Calculated properties

Compound	Case	Functional	Remark	Result
a free-standing (101) film of 12 cation layers cut from non-polar orthorhombic (Pbcn) Hf0.5Zr0.5O2	indexed on a 4.9 × 5.7 × 5.2 Å cell, Hf and Zr in alternate planes, bare	LDA on r2SCAN+rVV10 geometries	not checked against measurements; it may have no barrier to the lower form; only metastable	surface energy (mean of both faces) 1.6 J m-2; energy above the bulk monoclinic (P21/c) polymorph 537.8 meV per cation; absolute value of the vacuum-level discontinuity across the film 0.06 eV
substrate-free film of 7 cation layers cut parallel to (0001) from a wurtzite-type ZnO crystal (P63mc)	2×2 slab, positive and negative faces covered with OH⁻ and H⁺, respectively, at 2 per 36 Å² each	PBEsol on r2SCAN+rVV10 geometries	not checked against measurements	surface energy (mean of both faces, relative to the crystal and free H2O at 0 K) 0.5 J m-2; energy with respect to bulk wurtzite (P63mc) and gas-phase H2O at 0 K 74.4 meV per cation; formation energy per pair of surface charges from the clean film and H2O (negative when energetically favoured) -2.861 eV